Computed values

[HSE06 hybrid DFT] Cd1 I4 Pb1 in C2/m, No. 12: theoretical energy gap = 2.79 eV
[r2SCAN meta-GGA] Ni1 Pt1 Sn2 in Pnnm, No. 58: mean atomic volume = 18.8 Å³ per atom
[r²SCAN+rVV10] Al1 La1 N2 in I4̄2d, No. 122: ΔH_f = -1.49 eV atom⁻¹
[HSE06 hybrid DFT] Li4 Pb1 S4 in I4̄2m, No. 121: theoretical energy gap = 2.75 eV
[our DFT code (r²SCAN)] GaP–GaAs alloy (33% GaAs) doped with Be to 10^17.5 cm⁻³ and grown at 900 °C at anion share 0.5 (remark: an upper limit): log₁₀ of the charge carried by compensating defects in e per cm³ = 12
[r2SCAN meta-GGA] Mo1 Sb2 in C2/m, No. 12: total magnetic moment per atom = 0.00 μ_B/atom
[r2SCAN meta-GGA] Pt2 Si2 Sm1 in P4/nmm, No. 129 (remark: 4f moments left out): total magnetic moment per atom = 0.00 μ_B/atom
[r²SCAN+rVV10] Rb3PSe4 in Pnma: crystallographic density D_x = 3.82 g/cm^3, E_hull (compound itself excluded from the hull) = -41 meV/atom, cohesive energy of the solid = 3.16 eV atom⁻¹
[r2SCAN meta-GGA] Cs3 F6 Ir1 in P1̄, No. 2: total magnetic moment per atom = 0.00 μ_B/atom
[DFT (PBE)] Ba1 La1 S2(101̄4) surface in R3̄m, No. 166: WF = 1.95 eV
[r2SCAN meta-GGA] Co1 Ge6 Y2 in Amm2, No. 38: mean atomic volume = 19.1 Å³ per atom
[r²SCAN+rVV10] Cd1 La2 Se4 in I4̄2d, No. 122: crystallographic density D_x = 6.42 g/cm^3, E_hull (compound itself excluded from the hull) = 74 meV/atom, cohesive energy of the solid = 4.76 eV atom⁻¹ [expt.: Cd1 La2 Se4 (Th3P4 type, I-43d): density = 6.63 g/cm³]
[r²SCAN+rVV10] Gd1 I1 Se1 in Pmmn, No. 59: mean atomic volume = 35.9 Å³ per atom
[HSE06 hybrid DFT] Ca3 F3 P1 in Pm3̄m, No. 221: theoretical energy gap = 3.42 eV
[r2SCAN meta-GGA] ZnSO4·H2O in C2/c: ΔH_f = -1.43 eV atom⁻¹ [expt.: formation enthalpy = -310.6 kcal/mol for ZnSO4(H2O) (298 K)]
[our DFT code (r²SCAN)] GaSb incorporating 45% GaAs and 10^17.8 zinc atoms per cm³, grown at 700 °C with anion share 0.5 under a hydrogen pressure of 10^−1 bar and subsequently heat-treated at 450 °C (remark: in holes, at the solubility limit): doping limit in cm⁻³ (log10) = 20.66
[our DFT code (r²SCAN)] ZnSe (dopant: Li, doping density: 10^17.5/cm³, growth: 720 °C at anion share 1): base-10 logarithm of the hole concentration per cm³ = 17.42, acceptor ionization energy = 0.0820 eV, log₁₀ of the charge carried by compensating defects in e per cm³ = 13.33, thermodynamic supersaturation = -0.877 eV
[our DFT code (r²SCAN)] SnS–SnSe alloy (35% SnSe) doped with Na to 10^18.62 cm⁻³ and grown at 200 °C at anion share 1: base-10 logarithm of the hole concentration per cm³ = 18.98, acceptor ionization energy = 0.00128 eV, thermodynamic supersaturation = -0.194 eV
[r2SCAN meta-GGA] Al4 Re5 Si6 in I4, No. 79: ΔH_f = -0.45 eV atom⁻¹
[r2SCAN meta-GGA] boron in silicon (001) strained by −3% and exposed to chlorine at Δμ = −0.27 eV: surface energy per unit area = 0.682 J m⁻², clearing potential Δμ_clear = -0.947 eV, margin to a phase boundary = 0.68 eV, E_segr = 0.139 eV
[our DFT code (PBEsol)] HfO2: the (−111) surface of monoclinic HfO2 with 1 O and 4 H added, structure e0470d: E − E_start = -2.60 eV
[r2SCAN meta-GGA] As1 Co1 Zr1 in Pnma, No. 62 (remark: the magnetic order is undecided): max. atomic moment = 0.39 μ_B, magnetisation μ_0M = 0.00 T, abs(P(E_F)) = 0.0 %, energy by which FM order is favored over the best competing order = -2 meV per magnetic atom
[r2SCAN meta-GGA] Ga3 Ge4 Ni3 in Im3̄m, No. 229: ΔH_f = -0.13 eV atom⁻¹
[r2SCAN meta-GGA] 1T-RhTe2 in P-3m1: total magnetic moment per atom = 0.00 μ_B/atom
[DFT (PBEsol)] K2VO2(PO4) in Cc: total magnetic moment per atom = 0.00 μ_B/atom
[HSE06 hybrid DFT] Ba2 Cl2 O2 Pd1 in I4/mmm, No. 139: theoretical energy gap = 0.55 eV
[VASP (r²SCAN)] GaAs doped with germanium to a concentration of 1.5×10¹⁴ cm⁻³ at a strain of +0.6% (remark: the next with an even envelope): ΔE to the next level = 19.1 meV
[RPBE] Os3Pt/Os(0001), 400 °C, 100 Pa: minimum exchange energy with the second layer = 1.27 eV, barrier for the reaction of atomic oxygen with atomic hydrogen = 1.70 eV, energy barrier for the OH + H reaction = 0.94 eV
[r2SCAN meta-GGA] lithium hydroxide in P2₁2₁2₁, No. 19: crystallographic density D_x = 1.71 g/cm^3, cohesive energy of the solid = 3.88 eV atom⁻¹ [expt.: LiOH (P4/nmm): density = 1.45 g/cm³ (298 K), cohesive energy = 1111.1 kJ/mol (298.15 K, atomisation enthalpy at 298 K)]
[r²SCAN+rVV10] lanthanum diantimonide(112) surface in I4/mmm, No. 139: WF = 3.52 eV
[r2SCAN meta-GGA] H4 La1 Ni1(110) surface in Cmcm, No. 63, treated as non-magnetic: surface energy σ = 0.89 J m⁻²
[PBEsol ΔSCF] Ca1 O9 P2 S1 in P2₁, No. 4: Stokes shift of the Ce³⁺ emission = 0.13 eV